First-principles data

Formula	Case	Theory	Remark	Result
low-density non-crystalline InGaZnO4 (mass density 5.53 g/cm³)	O atom (bonded to 3 Ga; 2.82 Å from the defect) at an O vacancy holding one H (charge -1; as H on metal; the missing O was bonded to 3 In and 1 Ga; nearest metals Ga at 1.9 Å, In at 2.6 Å, In at 2.7 Å, In at 3.1 Å and Ga at 3.2 Å)	DFT (r2SCAN)	such values missed their lab check; a learned potential made the glass; metals trap two of the electrons, and in HSE06 such forms are almost never as stable as charge +1; includes a lasting rearrangement of the glass	¹⁷O quadrupole coupling C_Q (eQV_zz/h) 5.81 MHz; electric field gradient asymmetry parameter 0.35
amorphous In-Ga-Zn-O (In:Ga:Zn = 3:1:2)	O atom (bonded to 3 In and 1 Zn; 2.59 Å from the defect) at an O vacancy holding one H (charge +1; as H on metal; the missing O was bonded to 3 In; nearest metals In at 2.0 Å, In at 2.3 Å, In at 2.5 Å, Zn at 3.6 Å and In at 3.7 Å)	HSE06 on r2SCAN geometries	such values missed their lab check; a learned potential made the glass	¹⁷O quadrupole coupling C_Q (eQV_zz/h) -2.49 MHz
amorphous ternary oxide containing indium and zinc in a mole ratio of 5 to 1	O atom (bonded to 3 In and 1 Zn; 3.29 Å from the defect) at an O vacancy (charge +2; the missing O was bonded to 2 In and 1 Zn; nearest metals In at 1.9 Å, Zn at 2.0 Å, In at 2.2 Å, In at 3.0 Å and In at 3.2 Å)	HSE06 on r2SCAN geometries	such values missed their lab check; a learned potential made the glass; the structure isn't a minimum in HSE06	¹⁷O quadrupole coupling C_Q (eQV_zz/h) 2.57 MHz
amorphous In-Ga-Zn-O (In:Ga:Zn = 1:3:6)	O atom (bonded to 1 Ga and 2 Zn at 1.79 to 1.94 Å), pristine structure from quench run 1	r2SCAN with semicore states	such values missed their lab check; a learned potential made the glass	¹⁷O quadrupole coupling C_Q (eQV_zz/h) 4.77 MHz
amorphous In-Ga-Zn-O (In:Ga:Zn = 2:1:2)	O atom (bonded to 1 In and 2 Zn; 3.97 Å from the defect) at an O vacancy holding one H (charge +1; as H on metal; the missing O was bonded to 1 In, 1 Ga and 1 Zn; nearest metals Ga at 1.6 Å, Zn at 2.0 Å, In at 2.4 Å, Zn at 3.5 Å and Zn at 3.7 Å)	LAK on r2SCAN geometries	such values missed their lab check; a learned potential made the glass	¹⁷O quadrupole coupling C_Q (eQV_zz/h) 3.75 MHz
amorphous In-Ga-Zn-O (In:Ga:Zn = 3:1:1)	O atom (bonded to 3 In and 1 Zn at 1.97 to 2.30 Å), pristine structure from quench run 3	DFT (r2SCAN)	such values missed their lab check; a learned potential made the glass	¹⁷O quadrupole coupling C_Q (eQV_zz/h) 2.48 MHz; electric field gradient asymmetry parameter 0.74
amorphous In-Ga-Zn-O (In:Ga:Zn = 2:2:1)	O atom (bonded to 1 In and 2 Ga; 3.98 Å from the defect) at interstitial H (charge -1; as a hydroxyl; nearest metals Zn at 2.5 Å, Ga at 2.5 Å, In at 2.8 Å, Zn at 2.8 Å and In at 3.0 Å)	DFT (r2SCAN)	such values missed their lab check; a learned potential made the glass; metals trap two of the electrons, and in HSE06 such forms are almost never as stable as charge +1	¹⁷O quadrupole coupling C_Q (eQV_zz/h) 4.73 MHz; electric field gradient asymmetry parameter 0.57
amorphous ternary oxide containing indium and gallium in a mole ratio of 1 to 1	O atom (bonded to 2 In and 2 Ga at 1.90 to 2.45 Å), pristine structure from quench run 2	DFT (r2SCAN)	such values missed their lab check; a learned potential made the glass	¹⁷O quadrupole coupling C_Q (eQV_zz/h) -3.11 MHz; electric field gradient asymmetry parameter 0.58